Calculated properties

DFT-r2SCAN run on cobalt substituted for silicon at the (110) twin boundary in MnP-structured NiSi, substituting for Si 0.3 Å from the boundary plane, one solute atom per 0.68 nm² (remark: not checked against measurements; the solute relaxes over 1 Å off that site) finished: segregation energy from a substitutional site in bulk NiSi (negative if bound) = -0.29 eV